Calculations on Br1 O1 Sb1 (P21/m) with r2SCAN+D4 yield a magnetic moment of 0.00 μB/atom.
Calculations on Ca2 K1 O4 Y1 (Fmm2) with r2SCAN meta-GGA yield a magnetic moment of 0.00 μB/atom.
With r2SCAN+rVV10, we obtain for H2 Pd1 Ra1 (P4/mmm) a magnetic moment of 0.00 μB/atom.
Calculations on Cu2 Pt6 Re1 (P-3m1) with r2SCAN+rVV10 yield a magnetic moment of 0.00 μB/atom.